Computed values

Q: What does DFT-r2SCAN give for the (103) face of Li2NiGe2 (I4_1/amd) (ISPIN = 1)?
A: The γ_surf is 0.81 J m⁻².

Task: estimate the DFT-r2SCAN result for the (100) face of K2Mn2Si3O9 (Pc).
Answer: γ_surf 0.86 J m⁻²

Task: estimate the DFT-r2SCAN result for the (100) face of LiGeBO4 (I-4).
Answer: γ_surf 1.67 J m⁻²

Task: estimate the DFT-r2SCAN result for the (11-20) face of NdCoZn4 (P-6m2).
Answer: γ_surf 1.26 J m⁻²

Q: What does DFT-r2SCAN give for the (001) surface of Cu2CdGeTe2Se2 (Fmm2)?
A: The γ_surf is 0.31 J m⁻².

Q: What does DFT-r2SCAN give for the (100) face of GaZrNbO6 (P4_2nm)?
A: The γ_surf is 1.13 J m⁻².

Q: What does DFT-r2SCAN give for the (110) face of L12 TaRh3 (Pm-3m)?
A: The γ_surf is 2.89 J m⁻².

Q: What does DFT-r2SCAN give for the (02-23) face of V2Mn4Al3 (P-3m1)?
A: The γ_surf is 1.87 J m⁻².

Q: What does DFT-r2SCAN give for the (310) face of Sc2Au2Sn (P4/mbm)?
A: The γ_surf is 1.18 J m⁻².

Task: estimate the DFT-r2SCAN result for the (301) surface of FeIrO4 (I41md).
Answer: γ_surf 1.44 J m⁻²

Task: estimate the DFT-r2SCAN result for the (301) face of CaCu3Rh4O12 (Im-3).
Answer: γ_surf 1.54 J m⁻²

Q: What does DFT-r2SCAN give for the (010) face of ScMn2BC (Cmcm)?
A: The γ_surf is 2.06 J m⁻².

Q: What does DFT-r2SCAN give for the (021) face of Tm2Ni3In5 (Cmc2_1) (ISPIN = 1)?
A: The γ_surf is 1.18 J m⁻².

Task: estimate the DFT-r2SCAN result for the (001) face of LiScF4 (I4_1/a).
Answer: γ_surf 0.54 J m⁻²

Q: What does DFT-r2SCAN give for the (111) surface of WRu2Zn (Fm-3m)?
A: The γ_surf is 3.15 J m⁻².

Task: estimate the DFT-r2SCAN result for the (10-14) face of ordered Hg0.5Zn0.5S (R3m).
Answer: γ_surf 0.38 J m⁻²

Task: estimate the DFT-r2SCAN result for the (102) face of ZrNbCu (P4/nmm).
Answer: γ_surf 2.01 J m⁻²

Task: estimate the r2SCAN+rVV10 result for the (116) face of CuZnTe2 (I-42d).
Answer: γ_surf 0.54 J m⁻²

Task: estimate the DFT-r2SCAN result for the (121) face of Au2GaAlS4 (I-4) (remark: perhaps lowered by a distortion).
Answer: γ_surf 0.22 J m⁻²

Task: estimate the r2SCAN+rVV10 result for the (111) face of ZrTaP (Pnma).
Answer: γ_surf 2.59 J m⁻²

Task: estimate the DFT-r2SCAN result for the (102) face of Fe4Pt (I4/mmm).
Answer: γ_surf 2.24 J m⁻²

Task: estimate the r2SCAN+rVV10 result for the (110) face of CaPb3Se4 (Cmmm).
Answer: γ_surf 0.51 J m⁻²

Task: estimate the DFT-r2SCAN result for the (011) face of Co3Al2Ge2 (Immm).
Answer: γ_surf 1.69 J m⁻²

Q: What does DFT-r2SCAN give for the (010) surface of Mn5Co3 (Cmmm)?
A: The γ_surf is 2.21 J m⁻².

Task: estimate the DFT-r2SCAN result for the (101) face of W2Al (P4_2/mnm).
Answer: γ_surf 2.93 J m⁻²

Task: estimate the DFT-r2SCAN result for the (010) surface of Sc5Se2 (C2/c).
Answer: γ_surf 1.13 J m⁻²

Task: estimate the DFT-r2SCAN result for the (100) face of Cr3GeN (P-42_1m).
Answer: γ_surf 1.56 J m⁻²

Q: What does r2SCAN+rVV10 give for the (11-20) face of ZnInAsTe (R3m)?
A: The γ_surf is 0.58 J m⁻².

Q: What does DFT-r2SCAN give for the (10-13) face of TbPt3Zn2 (P6_3/mmc)?
A: The γ_surf is 1.48 J m⁻².

Task: estimate the DFT-r2SCAN result for the (10-1) face of Na2MnTiS4 (P2/m).
Answer: γ_surf 0.35 J m⁻²

Task: estimate the DFT-r2SCAN result for the (301) surface of IrAu8 (I4/mmm).
Answer: γ_surf 1.00 J m⁻²

Task: estimate the DFT-r2SCAN result for the (110) face of KAg9Zn2 (I4_1/amd).
Answer: γ_surf 0.76 J m⁻²